Simulation summary

* LiV4O10 in P1: r²SCAN+U hull distance 50 meV/atom, D$_{calc}$ 2.93 g cm⁻³
* monoclinic LaMn$_4$Am$_3$O$_{12}$ in #6: r²SCAN+U ρ × λ (worst axis) 863 ×10⁻¹⁶ Ω m², current spin polarisation P -58 %
* monoclinic PdAgAu in #5: HSE06 hybrid DFT calculated E$_{gap}$ 0.00 eV
* monoclinic LaPrBr$_5$ in #11: r²SCAN+rVV10 electron effective mass along the b axis 1.1 m₀, m$_e$* along [101] 3.2 m₀, electron m* at 28° relative to [10$\bar{1}$] 33 m₀